DFT results

r2SCAN+U run on WCsF6 in C2/c, no. 15 finished: nearest neighbours (W–F) = 1.89 Å, nearest neighbours (Cs–F) = 3.07 Å
DFT-r2SCAN run on ZnCo2Zr2 in P4/mbm, no. 127 finished: nearest neighbours (Co–Co) = 2.34 Å, nearest neighbours (Zr–Co) = 2.59 Å, nearest neighbours (Co–Zn) = 2.78 Å
r2SCAN+rVV10 run on PS3F in Pc, no. 7 finished: nearest neighbours (P–F) = 1.57 Å, nearest neighbours (P–S) = 1.90 Å, nearest neighbours (S–S) = 2.06 Å
r2SCAN+U run on MnPb2NaF11 in C2/m, no. 12 finished: nearest neighbours (Pb–F) = 2.02 Å, nearest neighbours (Mn–F) = 2.07 Å, nearest neighbours (Na–F) = 2.20 Å
DFT-r2SCAN run on AlYGe in I4/mmm, no. 139 finished: nearest neighbours (Al–Ge) = 2.81 Å, nearest neighbours (Y–Ge) = 2.94 Å
DFT-r2SCAN run on AcAgF4 in P4/mmm finished: nearest neighbours (Ac–F) = 2.51 Å, nearest neighbours (Ag–F) = 2.58 Å
r2SCAN+rVV10 run on PtCs4P2 in R-3m, no. 166 finished: nearest neighbours (Pt–P) = 2.24 Å, nearest neighbours (Cs–P) = 3.56 Å, nearest neighbours (Cs–Pt) = 3.64 Å
r2SCAN+rVV10 run on C14H15Cl2N3Zn in P-1, no. 2 finished: nearest neighbours (H–C) = 1.08 Å, nearest neighbours (N–C) = 1.30 Å, nearest neighbours (N–Zn) = 2.03 Å, nearest neighbours (Zn–Cl) = 2.19 Å
DFT-r2SCAN run on AlGaMgO4 in P4122, no. 91 finished: nearest neighbours (Al–O) = 1.92 Å, nearest neighbours (Mg–O) = 1.95 Å, nearest neighbours (Ga–O) = 1.99 Å
DFT-r2SCAN run on SnV4GeC2 in P-6m2, no. 187 finished: nearest neighbours (V–C) = 2.03 Å, nearest neighbours (V–Ge) = 2.60 Å, nearest neighbours (V–Sn) = 2.86 Å
r2SCAN+U run on Rb2K4Co2O5 in P42/mnm finished: nearest neighbours (Co–O) = 1.82 Å, nearest neighbours (K–O) = 2.60 Å, nearest neighbours (Rb–O) = 2.97 Å
DFT-r2SCAN run on PuInOS2 in P4/nmm, no. 129 finished: nearest neighbours (Pu–O) = 2.31 Å, nearest neighbours (In–S) = 2.52 Å